formula	symmetry	case	method	remark	result
Ag2Al2TeS3	C2	N on S's site, site 2b at 0 0.74 0.5	r²SCAN with HSE06 band edges	-	unpaired electron number in the q = 0 state 1; unpaired electron number in the q = -1 state 0.00
Ba2ScSbO6	Fm-3m	interstitial H	r²SCAN with HSE06 band edges	further charges may be stable	trap level Et − Ev (+/−) 4.18 eV; trap depth Ec − Et (+/−) 1.16 eV